First-principles data

formula, system, method, remark, "Zn 2p3/2 BE (vs. E_vac of the adsorbate-free surface, one-point calibration to experiment) [eV]"
"fluorinated wurtzite ZnO(10-10), with 11.9 F per nm²", "surface Zn atom (bonded to 3 F and O, and to O of the adsorbate; 1.3 Å below the adsorbate-free surface's top heavy atom) beside intact adsorbed acetic acid, coverage 0.75 per nm²", PBEsol ΔSCF on r2SCAN+rVV10 geometries, "its lab check passed, but had no case like this; the surface is metastable, as it has a lower form; its calibration, in a metal, may not carry over", 1028.10